DFT results

rhombohedral Cs2InRhTe2Se2 (R-3m, no. 166) was studied in r²SCAN+rVV10, where its formation energy from the elements equals -0.88 eV per atom.
rhombohedral Ca3(PO4)2 (R-3, no. 148) was studied in r²SCAN, where its formation energy from the elements equals -3.12 eV per atom. In experiments on Ca3(PO4)2 (β (low-temperature form), R3c), the formation enthalpy is -984.9 kcal/mol (298 K).
Within r²SCAN+rVV10, KCuSc2S4 (R3m) is found to have a volume per atom of 20.2 Å³ per atom.
Within r²SCANh, monoclinic Ag14RhI3F12 (C2/m, no. 12) is found to have a computed energy band gap of 0.46 eV.
rhombohedral NaInO2 (R-3m, no. 166) was studied in r²SCAN, where its volume per atom equals 12.4 Å³ per atom.
The V_Te defect in monoclinic NaSr3GaAs2Te2 (P2_1/c, no. 14) was studied in r²SCAN+rVV10, against HSE06's band edges, where its donor energy level below the bottom of the conduction band equals 0.26 eV and its deepest defect level measured from the nearest band edge equals 0.74 eV.
tetragonal PdPtAu (P4/nmm, no. 129) was studied in r²SCAN, where its D_calc equals 17.35 g cm⁻³, its formation energy with respect to competing phases equals 29 meV atom⁻¹, its cohesive energy E_c equals 4.42 eV per atom and its density of states at the Fermi level equals 0.80 per eV per atom.
Within r²SCAN+rVV10, La2SbF3 (P-3m1) is found to have a B_0 of 91 GPa.